Within LDA, the (0 1 0) surface plane of Cd2HgTe3 (Imm2) (13.8 Å film) is found to have a theoretical minimum vertical band gap of 0.774 eV.

Ag substituting for Cu in Cu2NiAsS4 (I-42m) (1 in 8) was studied in r²SCAN, where its density of states within about 0.4 eV of the Fermi energy equals 0.548 states/eV per atom.

Sr9YAg4Zn2 (P1) (close pair) was studied in PBEsol (remark: doubtful: the reference from which the result counts may be unsound), where its binding energy E_b of the defect pair (negative for attraction) equals -0.278 eV.

The (11-20) surface plane of VNiGa (P63/mmc) (4.1 Å film) was studied in HSE06 (remark: doubtful: it includes the strain energy of another functional's geometry), where its surface energy σ equals 1.79 J/m2.

Within B3PW91, SrPbCa2Zn2S6 (Amm2) (remark: doubtful: it includes the strain energy of another functional's geometry) is found to have a mixing enthalpy with respect to Cmcm PbCaZnS3 and Cmcm SrCaZnS3 of -0.623 meV atom⁻¹.

ordered KInAs0.5P0.5 (P-1) was studied in r2SCAN+D3(BJ), where its average volume per atom equals 29.4 Å3/atom.

The (11-20) surface of LaPdAs (P63/mmc) (8.7 Å film) was studied in HSE06, where its theoretical VBM–CBM gap equals 0.48 eV.

WRuO4 (Cmmm) was studied in PBEsol, where its density of states within about 0.4 eV of the Fermi energy equals 0.461 states/eV per atom.

Substitutional Cu on the Zn site in ordered Cd0.5Zn0.5Se0.5Te0.5 (Pmn21) (1 in 8) was studied in LDA (remark: doubtful: it includes the strain energy of another functional's geometry), where its substitution energy equals 1.35 eV.

Neutral antisite Ge on the Au sublattice in ZrAuGe2 (P4/mmm) (32-atom cell, from the pure elements) was studied in MACE-MPA-0 (machine-learned potential), where its energy of formation equals 0.75 eV.

Within LMBJ, Al4Se3S3 (Cm) is found to have a hole effective mass (harmonic mean over directions) of 0.965 m_0.

Al2In2NPAs2 (Pmm2) was studied in revTPSS, where its density of states within about 0.4 eV of the Fermi energy equals 0.064 states/eV per atom.

The (1 1 0) surface plane of Fe2PtAl3 (P4/mmm) (8.2 Å film) was studied in PBEsol, where its mean nearest-neighbour (NN) spacing equals 2.492 Å, its distance between the top and bottom atomic planes of the slab equals 6.529 Å and its shortest nearest-neighbor distance equals 2.449 Å.

CaBiBS4 (C2/m) was studied in LDA (remark: doubtful: it includes the strain energy of another functional's geometry), where its E_f equals -0.94 eV atom⁻¹.

Within rMS-RPBEl, Cs3Bi2 (C2/c) is found to have a density of states within about 0.4 eV of the Fermi energy of 0.903 states/eV per atom.

Within r²SCAN, the (1 0 1) surface plane of PtAuSn4 (P4/mmm) (3.8 Å film) is found to have a WF of 4.36 eV.

As substituting for N (site 3 of 4) in Sc7AlN8 (P2/m) (1 in 16) was studied in PBEsol (remark: doubtful: this method may have relaxed the cell to another structure than the given one), where its substitution energy equals 4.98 eV.

Within r²SCAN, the (110) surface of BiTeS (C2/m) (16.4 Å film) (remark: doubtful: it includes the strain energy of another functional's geometry) is found to have a surface energy σ of 0.27 J/m2.

The (1 0 0) surface plane of HfMn2P2 (I4/mmm) (3.8 Å film) was studied in LDA, where its magnetic moment per atom equals 0.80 μB/atom.

The (1 1 0) surface plane of La2AgAs (Cmcm) (8.0 Å film) was studied in PBEsol, where its WF equals 2.77 eV.

Within r²SCAN, the (100) surface of CsTlCu2Cl4 (I222) (14.7 Å film) is found to have an EA of 2.69 eV.

Substitutional Ti on the vanadium site (site 2 of 2) in HfV2MoO10 (Pmn21) (1 in 4) was studied in PBEsol (remark: doubtful), where its M_tot per cell equals 0.315 μ_B and its maximum local spin moment equals 0.055 μ_B.

Within r²SCAN, TiNi2Si6 (P-3m1) is found to have an E_f of -0.33 eV atom⁻¹.

Within r²SCAN, K4CdBr6 (R-3c) is found to have a lattice constant a of 12.76 Å and a c of 15.66 Å.

A nanosheet of Si2Te was studied in WC, where its WF equals 3.84 eV.

Within v2-sregTM, MnRuBi3P (Pm) (remark: not the ground state) is found to have a magnetic moment per atom of 0.59 μB/atom.

Within PBEsol, CoRuCu10 (Cm) is found to have a density of states within about 0.4 eV of the Fermi energy of 0.652 states/eV per atom, a spin polarisation in the vicinity of the Fermi level of -17.49 %, a G_Hill of 61.79 GPa, an aggregate Young's modulus Y (VRH) of 166.4 GPa, a maximum phonon frequency at Γ (simulation cell) of 277.9 1/cm and a maximum local spin moment of 1.415 μ_B.

The (1 1 0) surface plane of Hg2CuTi-type Mn2CoGe (4.0 Å film) was studied in vdW-DF-cx (remark: doubtful: it includes the strain energy of another functional's geometry), where its surface energy σ equals 2.54 J/m2.

Substitutional Ta on the Hf site in ordered Hf0.2Zr0.8Zn (P4/mmm) (1 in 4) was studied in HSE06, where its theoretical energy gap between occupied and unoccupied states equals 0.000 eV.

Within HSE06, the (0 0 1) surface plane of Hf4NbN4 (I4/m) (6.8 Å film) is found to have a theoretical VBM–CBM gap of 0.00 eV.

ordered Cd0.25Hg0.25Zn0.5S (I-4) was studied in vdW-DF-cx, where its G_Hill equals 21.16 GPa, its aggregate Young's modulus Y (VRH) equals 57.17 GPa, its maximum phonon frequency at Γ (simulation cell) equals 316.6 1/cm, its mixing enthalpy with respect to I-42d HgZnS2 and I-42d CdZnS2 equals -0.353 meV atom⁻¹, its Poisson's ratio (Hill) equals 0.351 and its polycrystalline longitudinal elastic wave velocity v_l equals 4.196 km/s.

Within MGGAC, PtNi3Si5 (P3m1) is found to have a density of states within about 0.4 eV of the Fermi energy of 0.275 states/eV per atom.